Simulation summary

We ran r²SCAN on an O vacancy with added H near the interface of amorphous La2O3 on amorphous SiO2 (1.8 Å into the amorphous La2O3 from interface 1) (remark: one site in one model; shallow levels aren't counted; the passivant doesn't stay bonded at the defect; includes a wider rearrangement of the stack) and found that its equilibrium trap charge state with E_F at E_v of a-La2O3 is 3 e and its defect charge state with the Fermi level at the conduction band edge of amorphous La2O3 is -1 e. We ran rev-vdW-DF2 on the reaction Ti(CH3)2(Cp)* → Ti(CH3)2* + (Cp)* on Si-terminated TiSi(210) (axes b < c < a) (remark: DFT didn't follow the whole path) and found that its length of the breaking Ti-C bond in the transition state is 2.27 Å, its magnitude of the imaginary frequency at the transition state in the rigid-slab approximation is 22 cm-1, its q_Bader(ads) at the TS is -0.17 e and its zero-point energy contribution to the forward activation barrier is -0.10 eV. When interstitial Ge in amorphous SiBCN containing 8% H (q = +4, midgap Fermi level, mean over the most stable site in each supercell) is calculated with r2SCAN+rVV10 on r2SCAN geometries (remark: not checked against measurements; the glass is a bond-switching model; the guest binds to a flaw of the glass in some cells; charge or spin leaves the guest in some cells; the glass settled further in some cells), the solution energy relative to bulk Ge is 5.06 eV and the solution energy relative to a free Ge atom is 1.00 eV. We ran r²SCAN on W_Zn-H complex near the a-HfO2/a-InGaZn4O7 interface (0.3 Å into the a-HfO2 from interface 1) (remark: one site in one model; shallow levels aren't counted; the passivant doesn't stay bonded at the defect; includes a wider rearrangement of the stack) and found that its only stable charge state within the gap of amorphous InGaZn4O7 is 5 e. We ran a mean-field microkinetic model on RPBE//rev-vdW-DF2 (worse than guessing on published processes) on thermal ALD of Ru on Ru(10-11) from Ru(EtCp)(dmpd), then O3 (doses: 10 Pa for 2 s then 100 Pa for 10 s, with 5 s purges, dmpd: 2,4-dimethylpentadienyl) (remark: this model missed its lab check; the model has no sink for the precursor's carbon, so any that stays limits growth; saturation is unsure, as dense layers rebuild the surface; no growth of Ru, with solid RuO2 favoured; that may be false, as this functional puts deposition too far uphill) and found that its net growth per cycle of ruthenium at a deposition temperature of 100 °C is 0.00 atoms/nm² and its net growth per cycle of ruthenium at a deposition temperature of 200 °C is 0.00 atoms/nm². When a C atom (in C3H7AlO; bonded to H, O and 2 C) of the adsorbed product of the step O-H* + O-AlMe(OiPr)* → (O)2Al(OiPr)* + CH4 (earlier: AlMe2(OiPr) monomer binds at O-H and loses Me as CH4) on (-111)-oriented monoclinic HfO2 after surface hydroxylation (2.3 × 10¹⁴ terminal and 2.3 × 10¹⁴ bridging OH groups/cm²) (adsorbed at a surface density of 0.76 × 10¹⁴ per cm²) is calculated with r2SCAN on r2SCAN+rVV10 geometries (remark: the product may have lower forms), the Q_Bader of C (ground state) is 0.56 e, the QTAIM charge of C in the presence of the core hole, including the hole's charge is -0.55 e and the increase in the adsorbate's Bader electron population with the core hole (an overestimate of the charge transfer) is 0.14. When an Al atom (bonded to 4 N at 1.80 to 1.95 Å; 3.7 Å from the defect's centre; 1.4 Å into the Al0.25Ga0.75N from the interface at the N face (000-1) of Al0.25Ga0.75N) at interstitial H (charge -1; 4.6 Å into the Al0.25Ga0.75N from the interface at the N face (000-1) of Al0.25Ga0.75N) in a stack of Si3N4 on polar Al0.25Ga0.75N surfaces is calculated with PBEsol ΔSCF on HSE06 geometries (remark: atoms' shifts narrowly missed their lab check; one small model of the interface; the frozen core made Al's shifts 12% off in test molecules), the change in the same atom's Al 2p binding energy on introducing the defect is -0.53 eV, the initial-state term of ΔE_B(Al 2p) relative to the same atom in the defect-free model is -0.52 eV and the final-state component of the Al 2p CLS vs. the same atom in the defect-free cell is -0.01 eV. We ran HSE on interstitial Ru in cubic La2O3 (space group Ia-3) (with the pure elements as reservoirs) (remark: a lower state may be missing; a hybrid suits this metal reservoir poorly; not checked against measurements) and found that its defect formation energy at the valence band maximum (q = 0) is 4.01 eV.